[GGA-PBEsol] F diffusion along the symmetric tilt grain boundary of hcp Ru with boundary plane (11-21) and tilt axis [1-100] (remark: the same calculation in r2SCAN missed its lab check): energy barrier for migration along [1-100] of the pair formed by F on a Ru site and a Ru vacancy = 1.98 eV, energy barrier for migration along [11-2-6] of the pair formed by F on a Ru site and a Ru vacancy = 2.12 eV, interstitial F migration energy along [1-100] = 0.80 eV, interstitial F migration energy along [11-2-6] = 0.80 eV